| formula | space group | system | theory | remark | result |
|---|---|---|---|---|---|
| PdSi | Pnma | free-standing 0.69 nm thick (010) film, conduction along [100] at 300 K, 4 atomic planes thick | RPBE on rescaled r2SCAN geometries | not checked against measurements | ballistic Landauer conductance per width 5.04 G₀/nm; ballistic conductance per unit area 0.560 ×10¹⁵ S/m²; specific ballistic conductance (G/A) divided by its bulk value 0.964; conductivity ratio σ/σ_bulk assuming equal, constant relaxation times 0.705 |
| NbAs | I41md | free-standing 1.13 nm thick (112) film, 10 atomic layers, unlike faces with the top one Nb-terminated, with 3.2 F atoms/nm² adsorbed in an ordered layer on the top face, 300 K, current along [11-1] | RPBE on rescaled r2SCAN geometries | not checked against measurements; functionals differ widely on its moments | width-normalised ballistic conductance for a chemical potential shift of -0.2 eV 1.74 G₀/nm; width-normalised ballistic conductance for a chemical potential shift of -0.1 eV 2.50 G₀/nm; width-normalised ballistic conductance for a chemical potential shift of +0.1 eV 2.24 G₀/nm; width-normalised ballistic conductance for a chemical potential shift of +0.2 eV 2.79 G₀/nm |
| Ni | Fm3̄m | free-standing 1.84 nm thick (110) film, conduction along [11̄0] at 300 K, 15 atomic planes thick | DFT (PBEsol) | not checked against measurements | width-normalised ballistic conductance for a chemical potential shift of -0.2 eV 33.7 G₀/nm; width-normalised ballistic conductance for a chemical potential shift of -0.1 eV 34.8 G₀/nm; width-normalised ballistic conductance for a chemical potential shift of +0.1 eV 39.1 G₀/nm; width-normalised ballistic conductance for a chemical potential shift of +0.2 eV 36.1 G₀/nm |
| OsSi | Pm3̄m | free-standing 3.95 nm thick (110) film, conduction along [001] at 300 K, 19 atomic planes thick | r2SCAN meta-GGA | not checked against measurements | width-normalised ballistic conductance for a chemical potential shift of -0.2 eV 25.1 G₀/nm; width-normalised ballistic conductance for a chemical potential shift of -0.1 eV 23.9 G₀/nm; width-normalised ballistic conductance for a chemical potential shift of +0.1 eV 23.1 G₀/nm; width-normalised ballistic conductance for a chemical potential shift of +0.2 eV 24.0 G₀/nm |